Formula & Functional & Remark & Static dielectric constant \\
\hline
amorphous Al2O3-doped ZrO2 (22.7 mol% Al2O3) & r2SCAN meta-GGA & a learned potential made the glass & 18.253 \\
a-Al2O3-MgO (49.3 mol% Al2O3, balance MgO) & r2SCAN meta-GGA & a learned potential made the glass & 7.857 \\
a-Al2O3-SiO2-P2O5 (40 mol% SiO2 and 13.6 mol% P2O5, balance Al2O3) & r2SCAN meta-GGA & a learned potential made the glass & 5.840 \\
a-Sn0.57In0.32Ga0.11O1.785 & r2SCAN meta-GGA & a learned potential made the glass & 14.905 \\
a-Ta2O5-GeO2 (40.8 mol% Ta2O5, balance GeO2) & r2SCAN meta-GGA & a learned potential made the glass & 12.868 \\
a-TiO2-SrO-MgO-HfO2 (23 mol% SrO, 20 mol% MgO and 14 mol% HfO2, balance TiO2) & r2SCAN meta-GGA & a learned potential made the glass & 16.513 \\
amorphous Si76Al24 oxynitride with 13% N & r2SCAN meta-GGA & a learned potential made the glass & 4.979 \\
a-B2O3-MgO-SiO2 (37 mol% B2O3 and 16.4 mol% SiO2, balance MgO) & r2SCAN meta-GGA & a learned potential made the glass & 5.522 \\
amorphous Ta2O5-doped Al2O3 (5 mol% Ta2O5) & r2SCAN meta-GGA & a learned potential made the glass & 8.652 \\
a-B2O3-GeO2-P2O5 (37.4 mol% GeO2 and 17.9 mol% P2O5, balance B2O3) & r2SCAN meta-GGA & a learned potential made the glass & 4.467 \\
amorphous Al55Mg21Si18Ca6 oxide & r2SCAN meta-GGA & a learned potential made the glass & 7.949 \\
a-Si0.53Al0.47O0.85N0.61 & r2SCAN meta-GGA & a learned potential made the glass & 7.655 \\
amorphous In61Ga21Zn10Sn8 oxide & r2SCAN meta-GGA & a learned potential made the glass & 14.580 \\
amorphous La2O3-doped Ta2O5 (5 mol% La2O3) & r2SCAN meta-GGA & a learned potential made the glass & 20.844 \\
a-In0.7Zn0.3O1.35 & r2SCAN meta-GGA & a learned potential made the glass & 15.734 \\
amorphous Al2O3/B2O3-doped SiO2 (10.2 mol% Al2O3 and 3.4 mol% B2O3) & r2SCAN meta-GGA & a learned potential made the glass & 4.313 \\
amorphous Ta2O5/La2O3-doped HfO2 (12.3 mol% Ta2O5 and 11.1 mol% La2O3) & r2SCAN meta-GGA & a learned potential made the glass & 20.870 \\
a-Hf0.85Ti0.15O2 & r2SCAN meta-GGA & a learned potential made the glass & 20.201 \\
a-Ge48Se23Te21S8 & r2SCAN meta-GGA & a learned potential made the glass & 23.280 \\
a-S44Ge22Se21Sb13 & r2SCAN meta-GGA & a learned potential made the glass & 9.321 \\
a-Al2O3-TiO2 (44.9 mol% Al2O3, balance TiO2) & r2SCAN meta-GGA & a learned potential made the glass & 15.686 \\
a-BaO-HfO2-ZrO2 (38 mol% HfO2 and 24 mol% ZrO2, balance BaO) & r2SCAN meta-GGA & a learned potential made the glass & 17.108 \\
a-HfO2-Ta2O5-SiO2-La2O3 (28 mol% SiO2, 15.3 mol% Ta2O5 and 12.1 mol% La2O3, balance HfO2) & r2SCAN meta-GGA & a learned potential made the glass & 15.626 \\
a-SnO2-ZnO-Ga2O3 (38.4 mol% ZnO and 13 mol% Ga2O3, balance SnO2) & r2SCAN meta-GGA & a learned potential made the glass & 12.917 \\
a-Si0.52C0.4N0.08 (2.439 g/cc) & r2SCAN meta-GGA & a learned potential made the glass & 11.918 \\
amorphous Ti61Nb39 oxide & r2SCAN meta-GGA & a learned potential made the glass & 28.578 \\
amorphous Ge22Sb20S39Se19 & r2SCAN meta-GGA & a learned potential made the glass & 15.704 \\
a-La2O3-Nb2O5-HfO2 (29.7 mol% La2O3 and 26.6 mol% Nb2O5, balance HfO2) & r2SCAN meta-GGA & a learned potential made the glass & 22.116 \\
amorphous Hf51Nb28Si16Al5 oxide & r2SCAN meta-GGA & a learned potential made the glass & 14.908 \\
amorphous Ti92Hf8 oxide & r2SCAN meta-GGA & a learned potential made the glass & 30.239 \\
amorphous Al76Mg24 oxide & r2SCAN meta-GGA & a learned potential made the glass & 9.411 \\
a-SiO2-B2O3-MgO (19 mol% B2O3 and 14.3 mol% MgO, balance SiO2) & r2SCAN meta-GGA & a learned potential made the glass & 4.638 \\